{"formula": "LaAgGa2Al", "sg": "Imm2", "xc": "HISS+SOC", "calculated band gap [eV]": 0.00}
{"formula": "TaWB", "sg": "Cmcm", "xc": "HSE06 hybrid DFT", "calculated band gap [eV]": 0.00}
{"formula": "Bi2OSe2", "sg": "Cmc21", "xc": "HSE06 hybrid DFT", "calculated band gap [eV]": 1.60}
{"formula": "InGeS", "sg": "P4/nmm", "case": "fixed YGeS cell", "xc": "HSEsol", "calculated band gap [eV]": 0.00}
{"formula": "AuCuCl6", "sg": "R-3", "xc": "HISS", "calculated band gap [eV]": 1.33}
{"formula": "Nb2PdSi2", "sg": "Immm", "xc": "DFT-LDA", "calculated band gap [eV]": 0.00}
{"formula": "ScAlN2", "sg": "P4/mmm", "case": "+2.4% equibiaxial strain in (001), other strain components zero", "xc": "DD-r²SCANH", "calculated band gap [eV]": 1.94}
{"formula": "tetragonal BaPbO3", "sg": "I4/mcm", "case": "+2% biaxial strain in the (100) plane", "xc": "HSE06 hybrid DFT", "calculated band gap [eV]": 0.44}
{"formula": "Si2CSn", "sg": "Fmm2", "case": "+3% equibiaxial strain in (010), other strain components zero", "xc": "HSE06 hybrid DFT", "calculated band gap [eV]": 0.29}
{"formula": "YPdCd4", "sg": "F-43m", "case": "on the lattice of YPdAu4", "xc": "r2SCAN meta-GGA", "calculated band gap [eV]": 0.00}
{"formula": "SnSi2Ge3", "sg": "Cm", "case": "(001) in-plane biaxial strain of +1%", "xc": "HSE06 hybrid DFT", "calculated band gap [eV]": 0.69}
{"formula": "AlB2N3", "sg": "Imm2", "case": "pressurized to 10 GPa", "xc": "HSE06 hybrid DFT", "calculated band gap [eV]": 4.49}
{"formula": "In2GaAlO6", "sg": "P-6m2", "case": "pressurized to 20 GPa", "xc": "PBE0-1/3", "calculated band gap [eV]": 5.76}
{"formula": "Rb2NaTcO4", "sg": "I-4", "xc": "revPBE0", "calculated band gap [eV]": 2.75}
{"formula": "Fr2Ga2P2O", "sg": "C2/m", "case": "fixed Fr2Ga2As2O cell", "xc": "r²SCANh", "calculated band gap [eV]": 1.66}
{"formula": "Al4AsSb3", "sg": "P3m1", "case": "-1.5% uniaxial strain along [0001]", "xc": "DFT (PBEsol)", "calculated band gap [eV]": 0.22}